Relaxed structures from a DFT study of P on Si's site at the threading edge (a-type) dislocation in SiC (P63mc)

They can include metastable forms and reference structures, such as a clean host or a free molecule. Learned potentials proposed many of the starting structures, and made any amorphous part.

The defect in the dipole's cell (C240PSi239, net moment 1 μB), relaxed in r2SCAN:
480
Lattice="13.9724 -16.1839 0.0157 16.7774 16.1839 -0.0009 0 0 10.0766" pbc="T T T"
Si 3.009 -3.272 0.007
Si 8.904 -3.334 0.009
Si 11.854 -3.2 0.008
Si 24.574 -3.051 0.015
Si 9.95 -0.525 0.007
Si 26.506 -0.408 0.017
Si 23.372 -0.303 0.02
Si 4.049 2.111 0.01
Si 7.649 2.099 0.023
Si 9.008 4.916 0.001
Si 24.183 5.05 0.009
Si 21.184 5.19 0.016
Si 19.651 7.721 0.004
Si 18.172 10.341 0.002
Si 16.812 13.044 0.001
Si 13.746 13.077 0
Si 4.808 -0.773 0.077
Si 7.114 -0.804 0.112
Si 19.158 -0.257 0.067
C 14.844 -13.965 1.9
C 10.425 -11.255 1.89
C 13.494 -11.275 1.898
C 16.628 -11.308 1.907
C 8.992 -8.604 1.885
C 12.036 -8.608 1.893
C 15.117 -8.586 1.9
C 18.235 -8.558 1.906
C 21.332 -8.533 1.909
C 7.482 -6.015 1.877
C 10.502 -5.969 1.888
C 13.53 -5.905 1.895
C 16.619 -5.839 1.899
C 19.762 -5.712 1.911
C 22.893 -5.738 1.907
C 5.958 -3.476 1.851
C 8.908 -3.37 1.885
C 3.023 -3.267 1.889
C 11.852 -3.227 1.896
C 14.885 -3.166 1.897
C 24.615 -3.074 1.909
C 18.017 -3.047 1.903
C 21.373 -2.888 1.898
C 7.299 -0.764 1.936
C 4.678 -0.682 1.927
C 1.838 -0.494 1.876
C 10.033 -0.547 1.886
C 12.967 -0.457 1.89
C 15.968 -0.392 1.892
C 26.541 -0.415 1.904
C 29.594 -0.445 1.899
C 23.477 -0.31 1.888
C 18.9 -0.114 1.881
C 4.105 2.1 1.896
C 7.503 2.058 1.904
C 10.774 2.214 1.893
C 28.514 2.249 1.893
C 13.875 2.299 1.881
C 25.493 2.304 1.884
C 16.837 2.408 1.86
C 22.565 2.444 1.864
C 19.738 2.557 1.855
C 5.819 4.82 1.893
C 8.976 4.89 1.901
C 12.1 4.977 1.891
C 15.153 5.041 1.881
C 24.181 5.01 1.883
C 18.156 5.103 1.875
C 21.18 5.121 1.884
C 22.721 7.64 1.88
C 10.466 7.679 1.892
C 13.56 7.702 1.887
C 16.61 7.716 1.883
C 19.651 7.686 1.881
C 21.2 10.211 1.876
C 18.178 10.327 1.884
C 12.054 10.391 1.889
C 15.138 10.377 1.886
C 16.819 13.03 1.888
C 13.765 13.062 1.889
Si 13.211 -14.861 2.527
Si 11.919 -12.163 2.526
Si 15.018 -12.182 2.524
Si 10.498 -9.495 2.525
Si 13.566 -9.493 2.526
Si 16.672 -9.488 2.526
Si 19.79 -9.502 2.526
Si 8.998 -6.867 2.524
Si 5.946 -6.827 2.523
Si 12.03 -6.84 2.525
Si 15.097 -6.782 2.525
Si 18.217 -6.701 2.527
Si 21.325 -6.666 2.53
Si 4.45 -4.253 2.516
Si 7.455 -4.299 2.516
Si 10.422 -4.217 2.522
Si 13.413 -4.119 2.524
Si 16.512 -4.028 2.525
Si 26.135 -4.005 2.535
Si 22.952 -3.898 2.545
Si 19.725 -3.82 2.539
Si 5.979 -1.775 2.511
Si 8.73 -1.624 2.521
Si 3.193 -1.505 2.534
Si 11.571 -1.44 2.52
Si 14.556 -1.376 2.516
Si 17.654 -1.255 2.517
Si 24.912 -1.3 2.538
Si 28.008 -1.348 2.533
Si 5.711 0.977 2.471
Si 9.284 1.175 2.505
Si 2.371 1.256 2.506
Si 12.437 1.319 2.512
Si 15.467 1.39 2.509
Si 23.933 1.444 2.518
Si 26.926 1.354 2.528
Si 18.375 1.552 2.488
Si 4.21 3.918 2.501
Si 7.42 3.897 2.5
Si 10.591 4.02 2.51
Si 13.679 4.09 2.513
Si 25.646 4.069 2.522
Si 16.692 4.164 2.509
Si 22.641 4.184 2.527
Si 19.679 4.264 2.522
Si 8.927 6.728 2.515
Si 24.226 6.749 2.524
Si 12.032 6.781 2.516
Si 15.097 6.812 2.517
Si 18.127 6.837 2.52
Si 21.18 6.836 2.525
Si 19.665 9.41 2.522
Si 10.474 9.503 2.518
Si 13.584 9.487 2.518
Si 16.639 9.47 2.52
Si 15.257 12.147 2.52
Si 18.269 12.077 2.522
Si 17.066 14.804 2.517
Si 21.805 -1.087 2.623
Si 21.09 1.563 2.604
C 5.96 -1.863 4.329
C 13.256 -14.866 4.427
C 11.939 -12.171 4.421
C 15.035 -12.186 4.424
C 10.505 -9.506 4.416
C 13.574 -9.5 4.422
C 16.677 -9.491 4.428
C 19.792 -9.518 4.434
C 9.001 -6.879 4.407
C 12.029 -6.852 4.416
C 5.944 -6.835 4.403
C 15.094 -6.788 4.425
C 18.218 -6.71 4.434
C 21.327 -6.684 4.437
C 4.444 -4.281 4.388
C 7.456 -4.33 4.393
C 10.419 -4.243 4.406
C 13.394 -4.133 4.419
C 16.499 -4.032 4.43
C 26.157 -4.009 4.436
C 19.735 -3.823 4.443
C 8.759 -1.702 4.401
C 3.235 -1.526 4.409
C 11.534 -1.468 4.415
C 14.518 -1.398 4.412
C 28.055 -1.356 4.427
C 17.625 -1.273 4.409
C 21.921 -1.254 4.4
C 24.959 -1.297 4.437
C 5.652 1.058 4.416
C 9.259 1.174 4.422
C 2.406 1.26 4.417
C 12.383 1.307 4.417
C 26.967 1.346 4.422
C 15.408 1.376 4.412
C 23.962 1.421 4.406
C 18.304 1.585 4.391
C 21.082 1.624 4.407
C 4.212 3.926 4.411
C 7.41 3.869 4.415
C 10.577 4.007 4.414
C 13.659 4.074 4.413
C 25.659 4.055 4.416
C 16.67 4.16 4.407
C 22.658 4.188 4.412
C 19.653 4.287 4.399
C 8.922 6.711 4.419
C 24.231 6.746 4.41
C 12.03 6.766 4.416
C 15.091 6.805 4.411
C 18.117 6.84 4.404
C 21.177 6.833 4.402
C 19.663 9.401 4.4
C 10.486 9.479 4.422
C 13.592 9.48 4.415
C 16.644 9.467 4.408
C 15.281 12.14 4.412
C 18.286 12.068 4.402
C 17.114 14.789 4.413
C 22.979 -3.96 4.453
Si 14.874 -13.971 5.047
Si 10.437 -11.265 5.045
Si 13.509 -11.282 5.044
Si 16.635 -11.313 5.04
Si 8.996 -8.611 5.044
Si 12.04 -8.617 5.044
Si 15.119 -8.592 5.043
Si 18.236 -8.568 5.045
Si 21.331 -8.546 5.047
Si 7.479 -6.034 5.043
Si 10.497 -5.985 5.044
Si 13.521 -5.915 5.043
Si 16.614 -5.843 5.045
Si 19.764 -5.725 5.042
Si 5.954 -3.522 5.046
Si 8.899 -3.425 5.049
Si 3.048 -3.282 5.035
Si 11.825 -3.244 5.042
Si 14.858 -3.174 5.041
Si 24.634 -3.075 5.047
Si 18.01 -3.047 5.044
Si 21.435 -2.916 5.048
Si 4.793 -0.7 5.002
Si 12.909 -0.471 5.044
Si 15.916 -0.387 5.036
Si 26.588 -0.423 5.044
Si 23.451 -0.336 5.005
Si 18.875 -0.061 5.021
Si 7.496 2.017 5.039
Si 4.105 2.113 5.022
Si 10.749 2.207 5.037
Si 28.546 2.239 5.047
Si 13.838 2.283 5.039
Si 25.508 2.284 5.042
Si 16.797 2.403 5.045
Si 22.558 2.425 5.01
Si 19.716 2.556 5.021
Si 5.818 4.808 5.03
Si 8.967 4.866 5.027
Si 12.09 4.962 5.033
Si 15.139 5.032 5.036
Si 24.19 5.006 5.04
Si 18.14 5.106 5.037
Si 21.172 5.108 5.029
Si 22.717 7.631 5.042
Si 10.47 7.66 5.033
Si 13.56 7.694 5.036
Si 16.608 7.714 5.037
Si 19.648 7.679 5.038
Si 21.197 10.198 5.04
Si 18.186 10.322 5.037
Si 12.065 10.384 5.036
Si 15.149 10.373 5.037
Si 16.85 13.022 5.037
Si 13.796 13.058 5.035
Si 22.91 -5.769 5.05
Si 7.274 -1.026 5.099
Si 9.966 -0.564 5.063
Si 1.913 -0.503 5.057
Si 29.653 -0.454 5.054
C 14.863 -13.967 6.942
C 13.501 -11.271 6.934
C 16.626 -11.306 6.936
C 10.434 -11.25 6.931
C 8.999 -8.588 6.924
C 12.038 -8.598 6.931
C 15.116 -8.584 6.937
C 18.235 -8.572 6.944
C 21.333 -8.544 6.947
C 7.484 -6.002 6.917
C 10.494 -5.951 6.926
C 13.522 -5.897 6.934
C 16.616 -5.843 6.942
C 19.754 -5.736 6.945
C 5.954 -3.5 6.908
C 8.872 -3.352 6.915
C 3.041 -3.28 6.905
C 11.818 -3.22 6.926
C 14.866 -3.162 6.933
C 18.011 -3.062 6.942
C 24.588 -3.041 6.948
C 5.133 -0.784 6.876
C 6.774 -0.809 6.889
C 2.034 -0.509 6.939
C 9.809 -0.55 6.94
C 12.877 -0.466 6.931
C 29.673 -0.451 6.942
C 15.925 -0.41 6.92
C 26.584 -0.419 6.935
C 18.987 -0.3 6.874
C 23.491 -0.286 6.932
C 4.105 2.116 6.926
C 7.584 2.09 6.936
C 10.795 2.229 6.933
C 28.537 2.246 6.936
C 13.876 2.295 6.93
C 25.512 2.303 6.931
C 16.865 2.371 6.928
C 22.616 2.5 6.918
C 19.745 2.582 6.9
C 5.829 4.799 6.932
C 8.993 4.902 6.923
C 12.108 4.986 6.926
C 15.161 5.037 6.924
C 24.193 5.038 6.921
C 18.158 5.118 6.917
C 21.185 5.166 6.901
C 10.469 7.685 6.93
C 13.564 7.71 6.927
C 16.612 7.728 6.921
C 19.648 7.707 6.914
C 22.723 7.666 6.917
C 21.197 10.221 6.914
C 18.182 10.337 6.917
C 12.05 10.406 6.931
C 15.144 10.388 6.925
C 16.846 13.033 6.92
C 13.775 13.07 6.926
C 22.881 -5.735 6.953
C 21.315 -2.874 6.96
Si 4.58 -2.492 7.546
P 22.303 0.866 7.537
Si 16.52 -13.109 7.569
Si 13.354 -13.049 7.568
Si 11.987 -10.369 7.565
Si 15.081 -10.387 7.565
Si 18.228 -10.427 7.566
Si 8.957 -10.322 7.566
Si 7.487 -7.715 7.565
Si 10.518 -7.708 7.565
Si 13.566 -7.689 7.564
Si 16.662 -7.665 7.565
Si 19.777 -7.605 7.566
Si 22.876 -7.584 7.572
Si 5.957 -5.183 7.564
Si 8.963 -5.098 7.568
Si 11.968 -5.006 7.563
Si 15.025 -4.962 7.563
Si 18.138 -4.879 7.563
Si 24.482 -4.855 7.569
Si 21.313 -4.771 7.571
Si 7.343 -2.547 7.57
Si 10.248 -2.331 7.564
Si 13.26 -2.256 7.56
Si 16.338 -2.196 7.559
Si 26.25 -2.19 7.57
Si 19.524 -2.066 7.551
Si 23.049 -2.086 7.576
Si 3.756 0.342 7.567
Si 8.091 0.337 7.586
Si 0.558 0.446 7.56
Si 11.237 0.453 7.568
Si 14.301 0.516 7.563
Si 28.204 0.48 7.571
Si 17.303 0.606 7.559
Si 25.162 0.551 7.573
Si 20.1 0.922 7.56
Si 5.838 2.929 7.569
Si 9.125 3.094 7.557
Si 12.278 3.194 7.559
Si 27.072 3.173 7.567
Si 15.316 3.262 7.562
Si 24.13 3.316 7.572
Si 18.248 3.391 7.564
Si 21.18 3.487 7.565
Si 7.388 5.778 7.553
Si 10.519 5.864 7.554
Si 13.611 5.922 7.556
Si 16.639 5.976 7.559
Si 19.657 5.993 7.561
Si 22.712 5.955 7.565
Si 21.188 8.51 7.561
Si 12.017 8.603 7.556
Si 15.096 8.616 7.557
Si 18.142 8.593 7.558
Si 19.728 11.159 7.557
Si 13.632 11.29 7.556
Si 16.703 11.264 7.556
Si 18.423 13.902 7.556
Si 15.378 13.96 7.555
C 8.947 -10.314 9.449
C 7.49 -7.7 9.444
C 5.961 -5.153 9.436
C 8.979 -5.08 9.45
C 4.523 -2.478 9.429
C 7.401 -2.505 9.435
C 3.567 0.369 9.435
C 8.287 0.376 9.442
C 11.346 0.475 9.449
C 17.451 0.613 9.436
C 20.421 0.886 9.42
C 22.05 0.854 9.378
C 15.36 3.278 9.442
C 24.093 3.32 9.439
C 18.297 3.391 9.428
C 21.2 3.524 9.424
C 16.654 5.981 9.443
C 19.663 6.009 9.439
C 22.716 5.97 9.441
C 21.193 8.522 9.442
C 15.095 8.622 9.449
C 18.139 8.601 9.445
C 19.714 11.165 9.446
C 16.687 11.273 9.45
C 18.374 13.914 9.447
C 14.434 -15.725 9.46
C 16.49 -13.099 9.472
C 13.317 -13.039 9.463
C 11.973 -10.361 9.457
C 15.07 -10.38 9.466
C 18.227 -10.428 9.473
C 10.52 -7.698 9.453
C 13.567 -7.679 9.461
C 16.665 -7.66 9.467
C 19.775 -7.594 9.474
C 22.876 -7.577 9.475
C 11.983 -4.989 9.458
C 15.041 -4.949 9.461
C 18.148 -4.868 9.467
C 24.474 -4.852 9.47
C 21.312 -4.766 9.477
C 10.299 -2.306 9.453
C 13.31 -2.239 9.458
C 16.385 -2.179 9.462
C 26.208 -2.184 9.47
C 23.024 -2.08 9.475
C 19.573 -2.05 9.479
C 14.394 0.533 9.452
C 28.126 0.488 9.463
C 25.037 0.551 9.46
C 5.842 2.888 9.466
C 9.157 3.111 9.465
C 12.318 3.211 9.455
C 27.033 3.183 9.453
C 7.388 5.78 9.46
C 10.53 5.876 9.458
C 13.625 5.933 9.45
C 12.017 8.61 9.454
C 13.616 11.296 9.452
C 15.333 13.968 9.45
Si 14.814 -13.961 10.087
Si 13.482 -11.264 10.085
Si 16.611 -11.3 10.087
Si 10.417 -11.24 10.084
Si 8.994 -8.576 10.083
Si 12.033 -8.59 10.083
Si 15.112 -8.577 10.083
Si 18.234 -8.566 10.084
Si 21.332 -8.535 10.088
Si 7.484 -5.979 10.082
Si 10.503 -5.941 10.082
Si 13.533 -5.885 10.082
Si 16.625 -5.832 10.081
Si 19.754 -5.732 10.088
Si 22.879 -5.729 10.087
Si 5.954 -3.436 10.065
Si 14.9 -3.144 10.081
Si 18.038 -3.044 10.082
Si 21.311 -2.898 10.085
Si 1.905 -0.497 10.069
Si 12.965 -0.446 10.081
Si 16.026 -0.384 10.083
Si 29.597 -0.442 10.089
Si 10.85 2.243 10.079
Si 13.933 2.31 10.073
Si 25.466 2.314 10.085
Si 28.49 2.255 10.085
Si 16.927 2.382 10.064
Si 22.566 2.538 10.083
Si 19.814 2.567 10.081
Si 5.829 4.8 10.07
Si 12.128 4.999 10.075
Si 15.182 5.048 10.073
Si 18.182 5.119 10.079
Si 10.474 7.694 10.073
Si 13.568 7.717 10.074
Si 16.617 7.73 10.077
Si 22.726 7.679 10.082
Si 21.201 10.242 10.08
Si 12.044 10.409 10.073
Si 15.134 10.393 10.076

The defect in the dipole's cell (C240PSi239, net moment 1 μB), relaxed in r2SCAN:
480
Lattice="13.9724 -16.1839 0.0157 16.7774 16.1839 -0.0009 0 0 10.0766" pbc="T T T"
Si 19.757 -5.732 0.012
Si 3.01 -3.271 0.007
Si 8.906 -3.335 0.009
Si 11.855 -3.201 0.008
Si 24.576 -3.053 0.013
Si 9.95 -0.526 0.007
Si 12.964 -0.447 0.006
Si 16.019 -0.384 0.01
Si 26.497 -0.408 0.014
Si 23.343 -0.305 0.029
Si 4.048 2.112 0.009
Si 7.648 2.099 0.023
Si 22.557 2.523 0.014
Si 9.008 4.916 0.001
Si 21.184 5.19 0.016
Si 19.652 7.723 0.005
Si 16.812 13.045 0.001
Si 13.747 13.077 -0.002
Si 4.81 -0.772 0.076
Si 7.117 -0.805 0.112
Si 19.127 -0.252 0.054
C 19.741 2.555 1.846
C 14.843 -13.964 1.899
C 10.424 -11.255 1.89
C 13.495 -11.274 1.898
C 16.628 -11.307 1.907
C 8.994 -8.603 1.884
C 12.037 -8.608 1.893
C 15.118 -8.584 1.9
C 18.236 -8.556 1.906
C 21.333 -8.533 1.909
C 7.484 -6.015 1.877
C 10.504 -5.969 1.887
C 13.532 -5.904 1.895
C 16.622 -5.835 1.9
C 19.765 -5.712 1.911
C 22.896 -5.741 1.907
C 5.96 -3.474 1.85
C 8.911 -3.372 1.884
C 3.026 -3.265 1.888
C 11.855 -3.228 1.896
C 14.889 -3.164 1.898
C 24.618 -3.079 1.907
C 18.023 -3.041 1.905
C 21.378 -2.892 1.897
C 7.305 -0.766 1.935
C 4.682 -0.68 1.927
C 1.839 -0.493 1.875
C 10.037 -0.548 1.886
C 12.97 -0.457 1.891
C 15.973 -0.39 1.897
C 26.542 -0.416 1.901
C 29.595 -0.445 1.898
C 23.48 -0.317 1.897
C 18.91 -0.103 1.872
C 4.103 2.102 1.896
C 7.501 2.057 1.904
C 10.772 2.213 1.893
C 28.513 2.249 1.892
C 13.875 2.299 1.882
C 25.491 2.302 1.882
C 16.835 2.411 1.861
C 22.568 2.449 1.876
C 5.818 4.82 1.893
C 8.975 4.888 1.901
C 12.1 4.976 1.891
C 15.153 5.042 1.881
C 24.182 5.011 1.881
C 18.158 5.102 1.878
C 21.18 5.123 1.883
C 22.722 7.64 1.879
C 10.468 7.677 1.892
C 13.562 7.7 1.887
C 16.612 7.716 1.883
C 19.652 7.687 1.881
C 21.202 10.212 1.876
C 18.179 10.328 1.884
C 12.057 10.387 1.888
C 15.14 10.376 1.886
C 16.82 13.03 1.887
C 13.767 13.06 1.888
Si 13.209 -14.861 2.527
Si 11.918 -12.163 2.525
Si 15.017 -12.181 2.523
Si 10.498 -9.496 2.524
Si 13.566 -9.493 2.526
Si 16.673 -9.487 2.526
Si 19.79 -9.502 2.526
Si 9 -6.867 2.523
Si 5.948 -6.826 2.522
Si 12.032 -6.84 2.525
Si 15.099 -6.78 2.525
Si 18.22 -6.7 2.527
Si 21.328 -6.667 2.53
Si 4.452 -4.252 2.516
Si 7.457 -4.299 2.516
Si 10.425 -4.218 2.522
Si 13.416 -4.118 2.524
Si 16.516 -4.023 2.526
Si 26.138 -4.008 2.534
Si 22.958 -3.902 2.545
Si 19.731 -3.821 2.539
Si 5.983 -1.772 2.511
Si 8.734 -1.627 2.52
Si 3.195 -1.503 2.534
Si 11.574 -1.441 2.521
Si 14.56 -1.375 2.518
Si 24.918 -1.306 2.538
Si 28.008 -1.348 2.531
Si 17.668 -1.248 2.521
Si 5.704 0.983 2.472
Si 9.282 1.172 2.505
Si 2.369 1.257 2.505
Si 12.436 1.318 2.513
Si 15.467 1.39 2.511
Si 23.933 1.44 2.524
Si 26.924 1.353 2.527
Si 18.374 1.558 2.483
Si 4.208 3.919 2.501
Si 7.418 3.897 2.5
Si 10.59 4.018 2.51
Si 13.678 4.09 2.513
Si 25.645 4.066 2.521
Si 16.691 4.166 2.51
Si 22.644 4.188 2.528
Si 19.683 4.264 2.52
Si 8.928 6.727 2.516
Si 24.227 6.748 2.522
Si 12.033 6.78 2.517
Si 15.098 6.813 2.517
Si 18.129 6.838 2.521
Si 21.181 6.837 2.525
Si 19.667 9.411 2.522
Si 10.477 9.501 2.518
Si 13.586 9.485 2.518
Si 16.641 9.471 2.52
Si 15.259 12.147 2.519
Si 18.271 12.078 2.522
Si 17.066 14.805 2.516
Si 21.825 -1.104 2.624
Si 21.095 1.565 2.602
C 5.962 -1.862 4.328
C 13.255 -14.866 4.426
C 11.939 -12.171 4.421
C 15.035 -12.185 4.424
C 10.506 -9.506 4.416
C 13.575 -9.498 4.422
C 16.678 -9.49 4.428
C 19.792 -9.517 4.434
C 9.003 -6.879 4.407
C 12.032 -6.851 4.416
C 5.945 -6.835 4.403
C 15.098 -6.784 4.426
C 18.221 -6.708 4.434
C 21.329 -6.685 4.438
C 4.446 -4.28 4.388
C 7.458 -4.33 4.392
C 10.422 -4.244 4.406
C 13.398 -4.131 4.42
C 16.506 -4.024 4.431
C 26.163 -4.015 4.435
C 19.74 -3.823 4.443
C 8.762 -1.704 4.401
C 3.238 -1.525 4.409
C 11.538 -1.468 4.415
C 14.526 -1.395 4.414
C 28.058 -1.358 4.426
C 17.649 -1.257 4.42
C 21.927 -1.26 4.399
C 24.969 -1.308 4.428
C 5.651 1.06 4.416
C 9.258 1.173 4.422
C 2.406 1.261 4.416
C 12.383 1.307 4.418
C 26.967 1.344 4.421
C 15.409 1.377 4.413
C 23.961 1.415 4.41
C 18.303 1.594 4.386
C 21.074 1.614 4.409
C 4.212 3.927 4.411
C 7.41 3.869 4.415
C 10.577 4.006 4.415
C 13.66 4.074 4.413
C 25.658 4.053 4.416
C 16.67 4.161 4.407
C 22.655 4.189 4.406
C 19.655 4.286 4.405
C 8.922 6.71 4.419
C 24.232 6.745 4.408
C 12.031 6.765 4.416
C 15.093 6.805 4.411
C 18.119 6.839 4.405
C 21.178 6.834 4.402
C 19.664 9.402 4.4
C 10.489 9.477 4.422
C 13.595 9.477 4.415
C 16.647 9.466 4.408
C 15.284 12.138 4.411
C 18.289 12.068 4.402
C 17.117 14.79 4.412
C 22.983 -3.962 4.453
Si 14.873 -13.97 5.047
Si 10.436 -11.267 5.044
Si 13.509 -11.282 5.044
Si 16.634 -11.311 5.04
Si 8.997 -8.612 5.043
Si 12.041 -8.617 5.044
Si 15.121 -8.589 5.043
Si 18.237 -8.567 5.045
Si 21.332 -8.547 5.047
Si 7.481 -6.034 5.042
Si 10.499 -5.985 5.044
Si 13.524 -5.913 5.044
Si 16.618 -5.838 5.045
Si 19.767 -5.724 5.042
Si 5.957 -3.521 5.046
Si 8.901 -3.426 5.049
Si 3.05 -3.28 5.035
Si 11.828 -3.244 5.042
Si 14.863 -3.171 5.042
Si 24.642 -3.081 5.048
Si 18.02 -3.038 5.043
Si 21.439 -2.92 5.049
Si 4.796 -0.698 5.002
Si 12.913 -0.471 5.045
Si 15.928 -0.384 5.035
Si 26.59 -0.427 5.044
Si 23.469 -0.347 5.016
Si 18.935 -0.043 4.996
Si 7.493 2.016 5.039
Si 4.104 2.115 5.022
Si 10.748 2.206 5.038
Si 28.544 2.238 5.046
Si 13.838 2.283 5.04
Si 25.506 2.281 5.044
Si 16.796 2.405 5.042
Si 22.561 2.425 5.021
Si 19.715 2.557 5.013
Si 5.818 4.808 5.03
Si 8.967 4.866 5.027
Si 12.09 4.962 5.033
Si 15.139 5.032 5.036
Si 24.19 5.005 5.041
Si 18.14 5.106 5.037
Si 21.176 5.11 5.029
Si 22.719 7.631 5.041
Si 10.471 7.659 5.033
Si 13.562 7.693 5.036
Si 16.61 7.714 5.037
Si 19.649 7.681 5.038
Si 21.199 10.199 5.04
Si 18.188 10.323 5.037
Si 12.069 10.38 5.036
Si 15.152 10.371 5.037
Si 16.852 13.022 5.036
Si 13.799 13.056 5.034
Si 22.913 -5.771 5.051
Si 7.278 -1.028 5.099
Si 9.968 -0.565 5.063
Si 1.915 -0.502 5.057
Si 29.654 -0.454 5.053
C 14.862 -13.966 6.941
C 10.434 -11.251 6.93
C 13.501 -11.27 6.934
C 16.626 -11.304 6.936
C 9.002 -8.585 6.924
C 12.039 -8.598 6.931
C 15.118 -8.581 6.937
C 18.236 -8.57 6.944
C 21.333 -8.545 6.947
C 7.485 -6.002 6.917
C 10.496 -5.95 6.925
C 13.525 -5.896 6.934
C 16.622 -5.834 6.942
C 19.757 -5.733 6.945
C 5.956 -3.499 6.907
C 8.874 -3.353 6.915
C 3.042 -3.279 6.905
C 11.821 -3.22 6.927
C 14.87 -3.16 6.934
C 24.598 -3.062 6.948
C 18.022 -3.04 6.942
C 5.135 -0.783 6.875
C 6.776 -0.809 6.888
C 9.812 -0.551 6.94
C 2.035 -0.508 6.939
C 12.88 -0.466 6.931
C 29.674 -0.451 6.941
C 15.93 -0.409 6.919
C 26.587 -0.422 6.935
C 23.511 -0.335 6.91
C 19.004 -0.243 6.897
C 4.105 2.116 6.926
C 7.584 2.09 6.936
C 10.794 2.228 6.934
C 28.535 2.246 6.935
C 13.875 2.294 6.93
C 25.507 2.298 6.932
C 16.862 2.373 6.927
C 19.747 2.549 6.923
C 22.612 2.539 6.895
C 5.829 4.8 6.932
C 8.993 4.902 6.923
C 12.108 4.985 6.926
C 15.162 5.036 6.924
C 24.198 5.046 6.921
C 18.163 5.11 6.917
C 21.174 5.169 6.901
C 10.47 7.682 6.93
C 13.566 7.706 6.927
C 16.615 7.724 6.921
C 19.647 7.709 6.914
C 22.721 7.666 6.916
C 21.198 10.222 6.913
C 18.183 10.338 6.917
C 12.055 10.398 6.931
C 15.147 10.385 6.925
C 16.848 13.034 6.92
C 13.779 13.066 6.925
C 22.884 -5.738 6.953
C 21.322 -2.875 6.961
Si 4.582 -2.492 7.546
P 20.134 0.927 7.537
Si 16.519 -13.108 7.569
Si 13.352 -13.049 7.567
Si 11.986 -10.37 7.565
Si 15.081 -10.386 7.564
Si 18.227 -10.426 7.566
Si 8.958 -10.32 7.565
Si 7.488 -7.716 7.564
Si 10.52 -7.707 7.564
Si 13.567 -7.688 7.564
Si 16.665 -7.661 7.565
Si 19.778 -7.604 7.566
Si 22.878 -7.586 7.572
Si 5.958 -5.183 7.564
Si 8.964 -5.099 7.568
Si 11.97 -5.006 7.563
Si 15.028 -4.959 7.563
Si 18.145 -4.87 7.564
Si 24.489 -4.863 7.569
Si 21.318 -4.772 7.571
Si 7.345 -2.548 7.569
Si 10.25 -2.332 7.564
Si 13.263 -2.256 7.561
Si 16.34 -2.191 7.561
Si 26.252 -2.195 7.568
Si 19.545 -2.064 7.559
Si 23.07 -2.087 7.571
Si 3.757 0.342 7.566
Si 8.092 0.337 7.586
Si 0.558 0.446 7.56
Si 11.238 0.452 7.568
Si 14.301 0.516 7.564
Si 25.148 0.536 7.565
Si 28.202 0.478 7.57
Si 17.292 0.617 7.562
Si 22.337 0.868 7.56
Si 5.837 2.93 7.569
Si 9.123 3.093 7.557
Si 12.276 3.194 7.559
Si 27.066 3.169 7.566
Si 15.312 3.264 7.563
Si 24.12 3.318 7.563
Si 18.24 3.388 7.572
Si 21.203 3.491 7.565
Si 7.387 5.778 7.553
Si 10.519 5.863 7.554
Si 13.611 5.921 7.557
Si 16.641 5.973 7.56
Si 19.657 5.996 7.563
Si 22.712 5.954 7.563
Si 21.188 8.511 7.561
Si 12.02 8.599 7.556
Si 15.098 8.614 7.557
Si 18.142 8.595 7.558
Si 19.729 11.161 7.557
Si 13.634 11.287 7.555
Si 16.704 11.265 7.556
Si 18.424 13.903 7.555
Si 15.38 13.96 7.554
C 8.946 -10.315 9.448
C 7.49 -7.7 9.443
C 5.962 -5.152 9.435
C 8.98 -5.081 9.45
C 4.525 -2.477 9.429
C 7.403 -2.506 9.435
C 3.568 0.37 9.435
C 8.289 0.376 9.442
C 11.346 0.475 9.45
C 17.438 0.616 9.435
C 22.02 0.845 9.424
C 20.389 0.894 9.372
C 15.356 3.279 9.442
C 24.083 3.316 9.437
C 18.286 3.395 9.43
C 21.197 3.524 9.425
C 16.653 5.981 9.444
C 19.662 6.01 9.44
C 22.715 5.97 9.44
C 21.194 8.522 9.442
C 15.095 8.622 9.449
C 18.139 8.602 9.445
C 19.716 11.166 9.446
C 16.688 11.274 9.45
C 18.375 13.914 9.447
C 15.333 13.968 9.449
C 14.434 -15.725 9.46
C 16.49 -13.098 9.472
C 13.315 -13.038 9.462
C 11.972 -10.362 9.457
C 15.07 -10.379 9.466
C 18.227 -10.426 9.473
C 10.52 -7.699 9.452
C 13.567 -7.678 9.461
C 16.666 -7.657 9.467
C 19.776 -7.593 9.474
C 22.877 -7.579 9.475
C 11.984 -4.989 9.458
C 15.043 -4.947 9.462
C 18.151 -4.863 9.468
C 24.477 -4.857 9.47
C 21.314 -4.767 9.477
C 10.3 -2.307 9.453
C 13.311 -2.239 9.458
C 16.386 -2.177 9.464
C 26.208 -2.187 9.469
C 23.026 -2.086 9.474
C 19.575 -2.042 9.48
C 14.391 0.533 9.454
C 25.022 0.547 9.459
C 28.122 0.488 9.461
C 5.841 2.889 9.466
C 9.156 3.11 9.465
C 12.317 3.211 9.456
C 27.029 3.182 9.452
C 7.388 5.78 9.46
C 10.53 5.875 9.458
C 13.625 5.932 9.45
C 12.018 8.607 9.454
C 13.617 11.295 9.452
Si 14.812 -13.961 10.086
Si 13.481 -11.264 10.084
Si 16.61 -11.299 10.086
Si 10.414 -11.242 10.082
Si 8.994 -8.578 10.082
Si 12.034 -8.591 10.082
Si 15.113 -8.575 10.083
Si 18.234 -8.564 10.084
Si 21.333 -8.535 10.088
Si 7.485 -5.98 10.082
Si 10.504 -5.943 10.082
Si 13.534 -5.885 10.082
Si 16.627 -5.829 10.081
Si 22.883 -5.73 10.087
Si 5.956 -3.435 10.065
Si 14.9 -3.144 10.082
Si 18.04 -3.041 10.084
Si 21.321 -2.899 10.084
Si 1.905 -0.496 10.069
Si 29.594 -0.441 10.088
Si 10.848 2.242 10.079
Si 13.929 2.31 10.075
Si 25.458 2.31 10.081
Si 28.486 2.254 10.084
Si 16.918 2.385 10.068
Si 19.804 2.583 10.073
Si 5.829 4.8 10.07
Si 12.127 4.998 10.075
Si 15.18 5.049 10.074
Si 24.181 5.045 10.082
Si 18.179 5.125 10.081
Si 10.475 7.692 10.073
Si 13.569 7.716 10.074
Si 16.617 7.732 10.077
Si 22.726 7.678 10.081
Si 21.202 10.243 10.079
Si 18.173 10.343 10.079
Si 12.046 10.407 10.073
Si 15.135 10.393 10.075
